Computed values

Calculations on the (11-20) surface of MgBeZn2Te4 (space group P3m1) (8.5 Å film) with HISS (remark: doubtful: it includes the strain energy of another functional's geometry) yield a surface energy per unit area of 0.25 J/m^2.